Ti₂Ta₂Ru₂Co₃Ni₃ (space group R3m, rhombohedral), 1 + 1 superlattice / r2SCAN+rVV10 / density of states within about 0.4 eV of the Fermi level 1.257 states/eV per atom
ScGaGeTe (space group P21/m), 2 + 2 superlattice / r²SCAN / density of states within about 0.4 eV of the Fermi level 0.282 states/eV per atom
CoRuNiAl (space group P4/nmm, tetragonal), 1 + 1 superlattice / GGA-PBEsol / formation energy -0.18 eV per atom
HfTiFe₄Al₂ (space group P4/mmm, tetragonal), 1 + 1 superlattice / PBEsol+DMFT / largest lasting moment of a d shell in the paramagnet 0.452 μB / largest instantaneous moment of a d shell 1.721 μB / mass enhancement of the quasiparticles 1.549
Zr₃Ta₃AlIr (space group R32, rhombohedral), 2 + 2 superlattice / BEEF-vdW / density of states within about 0.4 eV of the Fermi level 0.850 states/eV per atom
CaMg₂Sb₂ (space group I4/mmm, tetragonal) / PET-OMat-S (machine-learned potential) / formation energy -0.53 eV per atom
Rh₆CoNi (space group P4/mmm, tetragonal), 1 + 1 superlattice / r²SCAN / density of states within about 0.4 eV of the Fermi level 1.465 states/eV per atom / spin polarisation near the Fermi level -1.22 % / largest spin moment on one atom 0.948 μB
Ta₃Ru (space group Cmcm, orthorhombic) / PET-OMat-S (machine-learned potential) / formation energy -0.23 eV per atom
Hf₂Al (space group Cmcm, orthorhombic) / r²SCAN / volume 19.9 Å³ per atom
NbWB4 (space group R3m), 1 + 1 superlattice / HSE / density of states within about 0.4 eV of the Fermi level 0.197 states/eV per atom
InSn (space group P4/mmm, tetragonal), 1 + 1 superlattice / HSE / computed band gap 0.00 eV; vs experiment: InSn (phase not stated): band gap 0 eV (a metal, no gap)
Dy₂VAsO₈ (space group I4̄m2, tetragonal), 1 + 1 superlattice / GGA-PBEsol / largest spin moment on one atom 4.870 μB